Computed values

Calculations on Sr incorporated on the Hf sublattice next to the O vacancy in monoclinic HfO2 in P21/c (charge +1, spin 1/2, on the O site with 3 Hf at a mean 2.08 Å, about C1 symmetry, nucleus: Hf with 7 O at 2.04 to 2.26 Å, 2.21 Å from the atom with the most spin) with DD-PBE0 on HSE06 geometries (remark: this charge is never the stable one; the isotropic part lacks core polarization) yield an isotropic hyperfine coupling constant of ¹⁷⁷Hf of -12.6 MHz and a ¹⁷⁷Hf anisotropic hyperfine parameter b (A∥ = a + 2b) of 0.35 MHz.